{"formula": "YCoBN", "sg": "P4/nmm", "xc": "phonons alone in r2SCAN, at 300 K", "r2SCAN electron mean free path at room temperature [nm]": 22.0}